Calculated properties

## substrate-free ZrO$_2$ film 5 cation layers thick, cut parallel to the (101) plane of the tetragonal P42/nmc crystal, planes indexed in a 3.6 × 3.6 × 5.2 Å lattice, strained by +3% along both in-plane axes, bare surfaces
r²SCAN+rVV10 results
remark: not checked against measurements; it may have no barrier to the lower form; only metastable
effective coordination number (ECN) in cation layer 1 from the surface, top and bottom averaged: 5.4
effective coordination number (ECN) in cation layer 2 from the surface, top and bottom averaged: 6.4
effective coordination number (ECN) in cation layer 3 from the surface, top and bottom averaged: 6.3

## a free-standing (0001) film of 4 cation layers cut from hexagonal (P-3m1) La2O3, indexed on a 3.9 × 3.9 × 6.1 Å cell, 2×2 cell, with 5 H2O taken up on each face per 53 Å² cell
r²SCAN+rVV10 results
remark: not checked against measurements; the film left that phase as it relaxed, and what it became depends on the search; the phase may yet survive in DFT
effective coordination number (ECN) in cation layer 1 from the surface, top and bottom averaged: 6.8
effective coordination number (ECN) in cation layer 2 from the surface, top and bottom averaged: 6.5

## slab model of the antipolar orthorhombic Pbca Hf$_{0.5}$Zr$_{0.5}$O$_2$ (011) surface (free-standing, 8 cation layers), hkl relative to a 10.0 Å × 5.2 Å × 5.1 Å cell, alternating Hf and Zr cation planes, unpassivated
r²SCAN+rVV10 results
remark: not checked against measurements
effective CN in cation plane 1, counted from the surface of higher vacuum energy: 4.7
effective CN in cation plane 2, counted from the surface of higher vacuum energy: 6.2
effective CN in cation plane 3, counted from the surface of higher vacuum energy: 6.8
effective CN in cation plane 4, counted from the surface of higher vacuum energy: 6.8
effective CN in cation plane 5, counted from the surface of higher vacuum energy: 6.8
effective CN in cation plane 6, counted from the surface of higher vacuum energy: 6.8

## freestanding GeO$_2$ thin film with (110) surfaces and 3 cation layers derived from the orthorhombic α-PbO$_2$-type structure (Pbcn), indices in the a, b, c = 4.3, 5.3, 4.8 Å setting, adsorbate-free
r²SCAN+rVV10 results
remark: not checked against measurements
effective coordination number (ECN) in cation layer 1 from the surface, top and bottom averaged: 5.4
effective coordination number (ECN) in cation layer 2 from the surface, top and bottom averaged: 6.0